At the r2SCAN ΔSCF on r2SCAN+rVV10 geometries level, a surface Hf atom (bonded to 6 O, and to F of the adsorbate; 1.3 Å below the adsorbate-free surface's top heavy atom; one of 2 alike) beside intact adsorbed BF3 on clean m-HfO2(-111) (coverage 0.76 per nm²) (remark: its lab check passed, but had no case like this; its calibration, in a metal, may not carry over; less sure for a transition metal in a compound) shows a core-level Hf 4f7/2 binding energy (from the vacuum level of the adsorbate-free surface, calibrated to one measured line) of 21.81 eV.